| Crystal | Symmetry | Method | Remark | Total magnetic moment per atom [μB/atom] |
|---|---|---|---|---|
| SrCa26F54 | Fm-3m | DFT-r2SCAN | - | 0.00 |
| RbPrZnSe<sub>3</sub> | Cmcm, no. 63 | DFT-r2SCAN | 4f moments left out | 0.00 |
| Mg(SH)Cl | P63mc | r2SCAN+rVV10 | - | 0.00 |
| KCuF<sub>4</sub> | I4/mcm, no. 140 | r2SCAN+U | - | 0.00 |
| Hf<sub>2</sub>TiSi<sub>2</sub> | P4/mbm, no. 127 | DFT-PBEsol | - | 0.00 |
| ThHOCl | P-3m1, no. 164 | HSE06+D3 | - | 0.00 |
| BiNi<sub>2</sub>InO<sub>6</sub> | R3, no. 146 | DFT-r2SCAN | - | 0.00 |
| Cs<sub>2</sub>NaYBr<sub>6</sub> | I4/m, no. 87 | r2SCAN+rVV10 | - | 0.00 |
| MgIn<sub>3</sub> | Pm-3m, no. 221 | DFT-r2SCAN | - | 0.00 |
| Sc8C4N | C2/m | DFT-r2SCAN | - | 0.09 |
| Li2SrSnSe4 | I-42m | DFT-r2SCAN | - | 0.00 |
| Lu<sub>24</sub>Cu<sub>7</sub>MnO<sub>48</sub> | P-1, no. 2 | r2SCAN+U | the magnetic order is undecided | 0.05 |